First-principles data

| crystal | space group | functional | remark | bulk/shear modulus ratio | longitudinal wave speed cL [km/s] | sound velocity vT (shear mode) [km/s] | average elastic wave velocity vm [km/s] | T_Debye [K] | glass limit of κ_lat [W m-1 K-1] |
|---|---|---|---|---|---|---|---|---|---|
| Ta₂Te₆V | C2/m, No. 12 | r2SCAN+rVV10 | metallic, and in good metals electrons carry most of the heat | 1.61 | 2.63 | 1.53 | 1.70 | 167 | 0.34 |